| Compound | Space group | Theory | Bulk elastic modulus [GPa] |
|---|---|---|---|
| La4InAl3 | R-3m | DFT-r2SCAN | 52 |
| CoGaWO<sub>6</sub> | P4<sub>2</sub>nm | r2SCAN+U | 242 |
| SrCu2In | R-3m | DFT-r2SCAN | 52 |
| La<sub>2</sub>NiAl<sub>6</sub>Si<sub>4</sub> | R-3m | DFT-r2SCAN | 86 |
| Er<sub>5</sub>Mo<sub>2</sub>O<sub>12</sub> | C2 | r2SCAN+U | 175 |
| RbTaV2O8 | Pnma | DFT-r2SCAN | 30 |
| La<sub>2</sub>Ni<sub>2</sub>Ag<sub>3</sub> | C2/m | DFT-r2SCAN | 77 |
| YV2Al20 | Fd-3m | DFT-r2SCAN | 101 |
| lithium vanadium oxyphosphate | Pnma | r2SCAN+U | 110 |
| MgHf<sub>5</sub>N<sub>6</sub> | C2/m | DFT-r2SCAN | 261 |
| AgCuAsO<sub>4</sub> | I-4 | DFT-r2SCAN | 68 |
| Cu<sub>7</sub>Zn<sub>2</sub> | P-62m | DFT-r2SCAN | 147 |